First-principles data

According to PBE, Ag2V2O3Se3 [R3] (4 GPa) (remark: doubtful) has a largest spin moment on one atom of 0.871 μB.
According to PBEsol, K2MgZnH6 [Fm-3m] has a volume of 12 Å³ per atom.
At the LAK level, PtCuAl3 [P3m1] shows a theoretical band gap of 0.0 eV.
According to PBE, Zn2SnGeO6 [R3] ((0001) biaxial strain, ε∥ = +2%, ε⊥ = 0) has a mean in-plane stress, positive in tension of 7.510 GPa.